gaseous Ta(NtBu)(NMe2)3, name: (tert-butylimido)tris(dimethylamido)tantalum by PBE0-D3(BJ)//ωB97X-D3(BJ) (remark: not checked against measurements) -> vertical ionization energy 6.96 eV, AIE 6.81 eV
Lu-doped wurtzite AlN with Lu on 16.7% of cation sites, (0001) growth plane, -3% biaxial strain, disorder represented by a single quasi-random Al40Lu8N48 supercell by r2SCAN (remark: not checked against measurements) -> longitudinal acoustic velocity along c (open circuit) 8.66 km/s
amorphous In-Ga-Zn oxide (In:Ga:Zn = 1:3:2), Ga atom (neighbours O at 1.81, 1.82, 1.89 and 1.93 Å; nearest metal Ga at 2.98 Å; 4.7 Å from the defect) at an O vacancy (charge +1; the missing O was bonded to 2 Ga and 1 Zn; nearest metals Ga at 1.8 Å, Ga at 1.9 Å, Zn at 2.7 Å, Ga at 3.5 Å and Zn at 3.6 Å) by r2SCAN (remark: not checked against measurements; a learned potential made the glass; this method's Ga and In couplings were 30 to 70% too small in two measured radicals; the isotropic part lacks core polarization; this form is never the stable one in HSE06) -> Fermi contact term of the ⁶⁹Ga nucleus 27.4 MHz, smallest-magnitude principal component of the ⁶⁹Ga HFC tensor 25.2 MHz, ⁶⁹Ga hyperfine principal value (intermediate in magnitude) 25.8 MHz, ⁶⁹Ga HFC tensor principal value of greatest magnitude 31.2 MHz
bixbyite In2O3 (Ia-3), Ti on In's site next to interstitial O, charge 0, spin 1/2, on the In site with 6 O at a mean 2.19 Å, about C1 symmetry, nucleus: In with 6 O at 2.13 to 2.25 Å, 3.03 Å from the atom with the most spin by HSE06 (remark: this charge is never the stable one) -> quadrupolar coupling constant CQ of ¹¹⁵In 139 MHz, quadrupole asymmetry parameter 0.37, N↑ − N↓ in the atom's Voronoi cell -0.003 electrons, integrated s spin density inside the atomic PAW sphere -0.002 electrons, Np↑ − Np↓ in the atom's PAW sphere -0.002 electrons
one Sb atom on free-standing graphene with a single C vacancy by rev-vdW-DF2 on r²SCAN+rVV10 geometries (remark: not checked against measurements) -> trans-sheet penetration energy barrier measured from the as-landed position 5.63 eV
beta-Si3N4, N_Si defect, total spin moment of 0 μB in the +1 charge state and 1 μB in the 0 charge state by HSE06 + one-dimensional multiphonon theory (remark: the carrier changes its orbital on the way; such values missed their lab check badly, and real capture can be far faster) -> hole capture cross section by direct multiphonon emission at 300 K for the defect in charge state 0 1.3e-14 cm², hole capture cross section by direct multiphonon emission at 150 K for the defect in charge state 0 1.8e-14 cm², hole capture cross section by direct multiphonon emission at 450 K for the defect in charge state 0 1.1e-14 cm², direct multiphonon rate coefficient for hole capture at T = 300 K into the defect with initial charge q = 0 1.5e-07 cm³/s, activation energy of the hole capture cross section near 300 K for charge state 0 -0.01 eV
O3/a-InGaZnO4 with 6.9 surface OH groups per nm², molecular adsorption, coverage 0.86 nm⁻² by r²SCAN+rVV10 (remark: not checked against measurements; one small patch, and a learned potential made the glass; the surface is metastable, as it has a lower form; a bond of the surface opens) -> binding energy to the surface (negative if bound) -0.85 eV
YCuAl (P-62m), r2SCAN-relaxed structure by HSE06 + Boltzmann transport with a constant mean free path (remark: the same calculation in r2SCAN missed its lab check) -> apparent carrier concentration from the magnitude of the mean Hall coefficient at 295 K 5.26 ×10²² cm⁻³, μH(295 K) per nm of mean free path 0.803 cm2/V·s
Cl replacing Al at the coincidence heterointerface of RuAl(110) and the Ti-terminated (111) face of TiN, areal solute density 1/1.64 nm⁻², commensurate 13:21 surface cells, θ = 11.3°, ε(TiN) = 1.7%, -1.2% by PBEsol (remark: the same calculation in r2SCAN missed its lab check; an idealized interface, with no sites tried inside the TiN; a lower, rearranged form isn't counted; the conductor would break within itself first) -> Rice-Wang change in work of separation per solute atom, solute on the RuAl fracture surface (negative if embrittling) -1.58 eV
B- and P-doped silica glass with B:P:Si = 3:2:14 (simulated as Si28B6P4O75), reaction P-O + NH3 → P-NH2 + H-O of one molecule with one P-O bond, averaged over 3 representative bonds by PBE0-D3(BJ) on r²SCAN+rVV10 geometries (remark: barely checked against measurements; the glass is a bond-switching model; probably about 0.2 eV too low, to judge by coupled cluster on molecules; at some sites a higher saddle may lie on the way; at some sites the H passes by way of another atom; at some sites it includes the molecule's move from another atom, where it may react more easily) -> energy barrier relative to the most stable pre-reaction complex at the bond 2.13 eV
gaseous WCl5(C2H4), name: pentachloro(ethylene)tungsten by B2GP-PLYP-D3(BJ)//ωB97X-D3(BJ) (remark: not checked against measurements) -> vertical ionization energy 8.23 eV, AIE 8.11 eV, E(neutral) − E(anion) with both at the neutral equilibrium geometry 3.00 eV, EA_adiab 3.28 eV, first VDE of the corresponding monoanion 3.53 eV
alpha-Al2O3, As_O defect, charge 0, spin 1/2, about C2 symmetry, nucleus: Al with 5 O at 1.76 to 2.17 Å and 1 As at 2.15 Å, 2.15 Å from the atom with the most spin, mean of 2 alike by DD-PBE0 on HSE06 geometries (remark: the isotropic part lacks core polarization) -> isotropic ²⁷Al HFCC -25.2 MHz, axial hyperfine coupling constant b of ²⁷Al with A∥ = a + 2b 1.08 MHz
peroxide O-O dimer (self-trapped holes, defect charge +2) in amorphous In-Zn-O (1:2 In:Zn), on atoms within a few Å of an O site at the top of the valence band, originally bonded to Zn at 1.89 Å, Zn at 2.00 Å, In at 2.17 Å, In at 2.51 Å by HISS (remark: a learned potential made the glass; not checked against measurements, and a related check on crystals missed; a single hole may be bound too weakly; one site in one model; includes a lasting rearrangement of the glass) -> (1+/2+) charge transition level below the CBM 1.62 eV, (1+/2+) charge transition level above the VBM 1.31 eV
clean InP(110) surface after uptake of 4.1 H atoms/nm², A = 1.47 nm² per surface cell by r²SCAN+rVV10 -> ⟨q_Bader⟩, added H, CN_P = 1 -0.50 e, mean H-P bond length for added H bonded to 1 P 1.417 Å
Si36F8O68 model of FSG (SiOF) containing 7 atom % F, one Ne atom, at the bottleneck of one simulation cell, within a ring of 8 Si and 8 O, centered 2.38 Å from the nearest atom of the unperturbed glass, shortest contact Ne···O 2.58 Å by r²SCAN on r²SCAN+rVV10 geometries (remark: not checked against measurements; the glass is a bond-switching model) -> permeation barrier (highest point on the lowest-barrier path through the glass, relative to the free gas) 0.15 eV, migration barrier from the lowest-energy site to the highest saddle point on the most favorable path through the glass 0.20 eV
the aqueous cleavage of the Si-N bond of SiF3-NHSiH3 (a cluster model of silicon nitride) by NH2OH (by its O), 3 further explicit waters, etchant at 1 mol/L, associative path by ωB97M-V/SMD//B3LYP-D4 (remark: this method missed its lab check) -> electronic energy of the fourth saddle point (hydrogen transfer) measured from the separated-reactant limit -51.5 kJ/mol, ΔE(INT4, adduct) vs. separated reactants -93.2 kJ/mol, electronic energy of the fifth transition state relative to the separated reactants (H transfer) -87.9 kJ/mol, ΔEel(INT5, adduct) vs. separated reactants -121.7 kJ/mol, electronic energy of the sixth transition state relative to the separated reactants (Si-N breaks) -86.1 kJ/mol, E_elec(PC) rel. to isolated reactants -104.9 kJ/mol
rutile TiO2 with 2 Ti replaced by Ga and 1 by W in a supercell of 8 formula units, lowest-energy arrangement identified, zero stress, space group C2, ideal rutile cell setting with a ≤ b by r²SCAN+rVV10 (remark: this method missed its lab check; functionals disagree on whether it's polar; the cell is polar, so this may be a frozen ferroelectric's response; undoped rutile TiO2 comes out much too soft) -> soft-mode frequency along the a axis 56 cm^-1, b-axis soft-mode frequency 56 cm^-1, soft phonon frequency for polarization along c 128 cm^-1, relative weight of the soft mode in the phonon part of the permittivity (E ∥ a) 0.62, proportion of the ionic dielectric response along b arising from the soft phonon 0.62, soft-mode fraction of the ionic dielectric tensor component ε_ion,cc 0.31
Cu2O(100) with 5.6 bridging OH per 100 Å² (model for the native oxide on copper), reaction C3H9OSi* + H2 → C3H10OSi + H* at a full inhibitor layer of (dimethylamino)trimethylsilane (bound by SiMe3(NMe2) + H* → SiC3H9* + C2H7N; 2.8 per nm²), cell footprint 1.43 nm², gas pressure set to 10 Pa by transition-state theory on optB88-vdW//r²SCAN+rVV10 (remark: r2SCAN+rVV10 missed its lab check on layers' densities and losses; a higher saddle may lie on the way) -> log10 of the rate constant of the reverse reaction in s⁻¹ at 250 °C 11.4, log10 of the fraction of impinging molecules that react at 250 °C -11.3
Al substituting for Hf paired with an O vacancy at the 180° domain wall on (010) in polar orthorhombic (Pca2₁) HfO2, tetragonal distortion in phase across the boundary, polar layers not offset, net charge +1, pair at nonpolar parent coordinates (0, 0, 0) and (-0.25, -0.25, 0.25), O site of coordination number 3, 53 Å² of boundary per pair by HSE06 on r²SCAN+rVV10 geometries (remark: not checked against measurements; uncorrected for its images' field, which can attract the wall) -> magnitude of the energy change of the defect from one domain to the other 0.184 eV
a 6-atom Mo cluster on bare NiAl(110), lowest flat-lying form by r²SCAN+rVV10 -> shortest Mo-Mo internuclear distance in the cluster 2.19 Å, shortest bond length to surface Ni 2.52 Å, total Bader charge of the cluster -1.00 e, net spin magnetization of the cluster by Hirshfeld partitioning 1.1 μ_B, E_adh (vs. isolated cluster at its as-adsorbed geometry, positive if bound) 13.38 eV
Al0.67Sc0.33N with 16.7% cation-site Ga doping in the layered-hexagonal (h-BN-type) phase, layers held planar, zero pressure, one Al24Sc16Ga8N48 SQS by PBEsol (remark: not checked against measurements) -> relative energy with respect to the wurtzite phase 87.7 meV per formula unit
MnP-type RhSi(011) (axes b < a < c), Si-terminated, with an atomic O adlayer, lateral cell area: 1.58 nm² by r²SCAN+rVV10//rev-vdW-DF2 (remark: not checked against measurements; the surface itself rearranges; may be far too high, as forms that rebuild the surface were set aside) -> integral formation energy per adsorbate at 8.8 nm⁻², referred to gaseous O2 -2.71 eV, integral formation energy per adsorbate at 10.1 nm⁻², referred to gaseous O2 -2.67 eV, integral formation energy per adsorbate at 13.9 nm⁻², referred to gaseous O2 -2.64 eV
elementary step Ti(NH2)F* → TiF* + NH2* on TiN(100) with mixed N/Ti termination by rev-vdW-DF2 (remark: this method missed its lab check; the saddle is mainly another motion than the bond's breaking; the top lies below the separated reactants or products) -> energy barrier for the surface reaction from the adsorbed initial state 1.90 eV
an adatom of Sb on free-standing monolayer 1T-ZrSe2 by rev-vdW-DF2 (remark: a carrier spreads over the cell; its spin or shape changed in this method; such values missed their lab check) -> (0/1+) charge transition level above the VBM 0.28 eV, (0/1+) charge transition level below the CBM 0.18 eV, CTL (+1/0) w.r.t. vacuum -5.49 eV